{"compound": "monoclinic Y2Ag2TeSe3", "space_group": "Cm, No. 8", "method": "PBEsol", "formation energy [eV per atom]": -1.14}
{"compound": "trigonal As3GaN4", "space_group": "P3m1, No. 156", "method": "PBEsol", "formation energy [eV per atom]": 0.61}